intermetallic WMo6 [I4/mmm] by GGA-PBEsol → incompressibility 286 GPa
intermetallic Sc4Ag2CuAl [R-3m] by GGA-PBEsol → incompressibility 91 GPa
YGaCu2O4 [Imm2] by SevenNet-l3i5 (machine-learned potential) → incompressibility 127 GPa
intermetallic MgZrNi2 [Amm2] by GGA-PBEsol → incompressibility 110 GPa
intermetallic Mg4PtSn [R-3m] by GGA-PBEsol → incompressibility 54 GPa
NiB4 (nickel boride) [R-3m] by GGA-PBEsol → incompressibility 262 GPa
intermetallic Ti5In4Al [P4/mmm] by SevenNet-l3i5 (machine-learned potential) → incompressibility 105 GPa
quartz-type GeO2 by GGA-PBEsol → incompressibility 38 GPa [experimental value: bulk modulus 30.5 GPa (quartz)]
SrCaPI [R3m] by PET-OMAD-S+D3(BJ) (machine-learned potential) → incompressibility 36 GPa
intermetallic Zn4Cu3Ag [R-3m] by r²SCAN → incompressibility 123 GPa
CaPt3Si (calcium platinum silicide) [I4mm] by GGA-PBEsol → incompressibility 159 GPa
Ti3RhIr8 [P2/m] by GGA-PBEsol → incompressibility 319 GPa